Simulation summary

Task: estimate the r2SCANh result for Ag1 P1 S1 (Pnma).
Answer: magnetization M 0.00 Bohr magnetons per atom

Q: What does r2SCAN+rVV10 give for Ge1 Na1 Ni2 O6 (P1) (remark: the magnetic order is undecided)?
A: The magnetization M is 0.00 Bohr magnetons per atom.

Task: estimate the r2SCAN+U result for Co1 F4 K1 (Cmc21).
Answer: magnetization M 0.00 Bohr magnetons per atom

Task: estimate the r2SCAN result for Gd1 N2 Nb1 (P63/mmc).
Answer: magnetization M 1.75 Bohr magnetons per atom

Q: What does r2SCAN+rVV10 give for H1 O6 Rb1 Ru2 (Imm2)?
A: The magnetization M is 0.00 Bohr magnetons per atom.

Task: estimate the HSE06 result for F3 In2 N1 (I-42d).
Answer: magnetization M 0.00 Bohr magnetons per atom

Task: estimate the r2SCAN+U result for Fe9 Li7 O16 (P-1).
Answer: magnetization M 1.09 Bohr magnetons per atom

Q: What does r2SCAN give for I2 Mn1 O6 (P21)?
A: The magnetization M is 0.00 Bohr magnetons per atom.

Q: What does r2SCAN+rVV10 give for As1 Np1 Te1 (I4/mmm)?
A: The magnetization M is 0.00 Bohr magnetons per atom.

Task: estimate the r2SCAN+rVV10 result for Ag1 Se4 V2 (I41/amd).
Answer: magnetization M 0.45 Bohr magnetons per atom

Task: estimate the HSE06 result for H2 Na2 Pd1 (I4/mmm).
Answer: magnetization M 0.00 Bohr magnetons per atom

Task: estimate the BEEF-vdW result for Al1 Mn2 Mo1 (Fm-3m).
Answer: magnetization M 0.26 Bohr magnetons per atom

Task: estimate the r2SCAN result for B7 Co5 Ni3 (Pmm2).
Answer: magnetization M 0.00 Bohr magnetons per atom

Task: estimate the HSE06 result for Al2 Ca1 O6 Th1 (Pmc21).
Answer: magnetization M 0.00 Bohr magnetons per atom

Task: estimate the HSE06 result for F6 Na1 Rb2 Tl1 (Fm-3m).
Answer: magnetization M 0.00 Bohr magnetons per atom

Q: What does r2SCAN+D4 give for Cl4 Ge1 (I-43m)?
A: The magnetization M is 0.00 Bohr magnetons per atom.

Q: What does PBE give for Ga2 Ge1 Te1 (I-42d)?
A: The magnetization M is 0.00 Bohr magnetons per atom.

Q: What does r2SCAN+rVV10 give for Br3 Ga1 Si1 (P21/m)?
A: The magnetization M is 0.00 Bohr magnetons per atom.

Task: estimate the r2SCAN result for Li1 O2 Sm1 (P21/c) (remark: 4f moments left out).
Answer: magnetization M 0.00 Bohr magnetons per atom

Q: What does r2SCAN give for Cs2LiPO4 (Cmc21)?
A: The magnetization M is 0.00 Bohr magnetons per atom.

Q: What does r2SCAN give for Fe2 Ge3 Y1 (Cmmm) (remark: the magnetic order is undecided)?
A: The magnetization M is 0.00 Bohr magnetons per atom.

Task: estimate the r2SCAN+rVV10 result for rock-salt ZrN.
Answer: magnetization M 0.00 Bohr magnetons per atom

Q: What does r2SCAN give for Cd3 Ho4 Os1 (Im-3m) (remark: 4f moments left out)?
A: The magnetization M is 0.00 Bohr magnetons per atom.

Q: What does r2SCAN+rVV10 give for low-temperature triclinic IrTe2?
A: The magnetization M is 0.00 Bohr magnetons per atom.

Task: estimate the r2SCAN+rVV10 result for Ca1 Ni4 Sn1 (Cmmm).
Answer: magnetization M 0.00 Bohr magnetons per atom

Q: What does HSEsol give for vacancy-ordered double perovskite Cs2PdBr6 (Fm-3m)?
A: The magnetization M is 0.00 Bohr magnetons per atom.

Q: What does r2SCAN+rVV10 give for Pb2PtI6 (C2/m)?
A: The magnetization M is 0.00 Bohr magnetons per atom.

Q: What does r2SCANh give for Ba1 O1 (I41md)?
A: The magnetization M is 0.00 Bohr magnetons per atom.

Task: estimate the PBE result for HP-Bi2O3.
Answer: magnetization M 0.00 Bohr magnetons per atom

Task: estimate the r2SCAN result for As4 Ba1 Rh6 (I4/mmm).
Answer: magnetization M 0.00 Bohr magnetons per atom

Task: estimate the r2SCAN result for Pb1 Zr2 (I4/mmm).
Answer: magnetization M 0.00 Bohr magnetons per atom

Task: estimate the r2SCAN+U result for MnTcBr6 (P-31m) (remark: the magnetic order is undecided).
Answer: magnetization M 0.25 Bohr magnetons per atom